With CCSD(T)//ωB97X-D3(BJ), we obtain for dissociative electron attachment to gas-phase CuCl(PH3) giving Cu(PH3)⁻ (a weakly bound complex of fragments) + Cl (remark: not checked against measurements) an E_th (thermochemical, 0 K) of 4.17 eV. Calculations on the SeH⁺ + Cl + 2e⁻ channel in electron ionization of gaseous SeHCl with B2GP-PLYP-D3(BJ)//ωB97X-D3(BJ) (remark: not checked against measurements) yield an E_th (thermochemical, 0 K) of 12.13 eV. Calculations on the gas-phase ion-pair formation e⁻ + AlEt2Cl → AlEtCl⁻ + C2H5⁺ + e⁻ with r2SCAN-D4//ωB97X-D3(BJ) (remark: not checked against measurements) yield an E_th (thermochemical, 0 K) of 9.89 eV. With r2SCAN-D4//ωB97X-D3(BJ), we obtain for the gas-phase dissociative electron attachment e⁻ + 1-C4H8 → CH2CHCH2CH2⁻ + H (parent molecule: 1-butene) (remark: not checked against measurements) an E_th (thermochemical, 0 K) of 4.10 eV. Calculations on the Y(NH2)2⁻ + NH2 channel of dissociative attachment to Y(NH2)3 in the gas phase with B2GP-PLYP-D3(BJ)//ωB97X-D3(BJ) (remark: not checked against measurements) yield an E_th (thermochemical, 0 K) of 3.38 eV. With ωB97M-V//ωB97X-D3(BJ), we obtain for the gas-phase dissociative electron attachment e⁻ + B(allyl)Cl2 → BCl2 + allyl⁻ (remark: not checked against measurements) an E_th (thermochemical, 0 K) of 3.40 eV. With ωB97M-V//ωB97X-D3(BJ), we obtain for the gas-phase dissociative electron attachment e⁻ + Te(NMe2)(OH) → Te(NMe2) + OH⁻ (remark: not checked against measurements) an E_th (thermochemical, 0 K) of 1.01 eV. With r2SCAN-D4//ωB97X-D3(BJ), we obtain for the electron-attachment-induced fragmentation of vapor-phase CHCl2Br into CHClBr⁻ and neutral Cl (remark: not checked against measurements) an E_th (thermochemical, 0 K) of 1.62 eV. With CCSD(T)//ωB97X-D3(BJ), we obtain for the gas-phase dissociative electron attachment e⁻ + AsH2(NEt2) → AsH(NEt2)⁻ + H (remark: not checked against measurements) an E_th (thermochemical, 0 K) of 1.83 eV. Calculations on the gas-phase dissociative ionization e⁻ + BF(OH) → B(OH) + F⁺ + 2 e⁻ with B2GP-PLYP-D3(BJ)//ωB97X-D3(BJ) (remark: not checked against measurements) yield an E_th (thermochemical, 0 K) of 22.51 eV. Calculations on the gas-phase dissociative electron attachment e⁻ + SbO2 → SbO + O⁻ with ωB97M-V//ωB97X-D3(BJ) (remark: not checked against measurements) yield an E_th (thermochemical, 0 K) of 1.55 eV. Calculations on the gas-phase dissociative ionization e⁻ + NbFCl3 → NbFCl2⁺ + Cl + 2 e⁻ with ωB97M-V//ωB97X-D3(BJ) (remark: not checked against measurements) yield an E_th (thermochemical, 0 K) of 12.27 eV. With B2GP-PLYP-D3(BJ)//ωB97X-D3(BJ), we obtain for the gas-phase dipolar dissociation e⁻ + RuCl(CO) → RuCl⁻ + CO⁺ + e⁻ (remark: not checked against measurements; a ground state's spin is unsure) an E_th (thermochemical, 0 K) of 14.58 eV. With CCSD(T)//ωB97X-D3(BJ), we obtain for the gas-phase dissociative ionization e⁻ + CoF4 → CoF3 + F⁺ + 2 e⁻ (remark: not checked against measurements; some of this molecule's thresholds have a large triples correction) an E_th (thermochemical, 0 K) of 19.04 eV. Calculations on the electron-induced dipolar dissociation of gaseous SnH3(SH) into SnH3⁺ and SH⁻ with r2SCAN-D4//ωB97X-D3(BJ) (remark: not checked against measurements) yield an E_th (thermochemical, 0 K) of 8.54 eV. Calculations on the gas-phase ion-pair dissociation e⁻ + CF3 → CF2⁺ + F⁻ + e⁻ with ωB97M-V//ωB97X-D3(BJ) (remark: not checked against measurements) yield an E_th (thermochemical, 0 K) of 11.59 eV.